DFT results

With r2SCAN on HSE06 geometries, we obtain for B on Si's site next to Mg on Si's site in 4H-SiC [P63mc] (4H polytype, charge +1, spin 1, on the quasi-cubic site of Si and the quasi-cubic site of Si, about C1 symmetry, nucleus: Si with 4 C at 1.87 to 1.90 Å, 1.87 Å from the atom with the most spin) a N↑ − N↓ in the atom's Voronoi cell of 0.006 electrons.
Calculations on the Sr_Hf-Ta_Hf associate in orthorhombic HfO2 (hafnium dioxide) [#29] (charge 0, spin 1/2, about C1 symmetry, nucleus: Sr with 8 O at 2.31 to 3.05 Å, part of the defect, 2.32 Å from the atom with the most spin) with DD-PBE0 on HSE06 geometries (remark: this charge is never the stable one; the electron may be partly the host's own) yield a N↑ − N↓ in the atom's Voronoi cell of 0.022 electrons.